First-principles data

NaLiH6Si4O12 (Cc) | r²SCAN | average distance from Na to its 5 nearest neighbors: 2.366 Å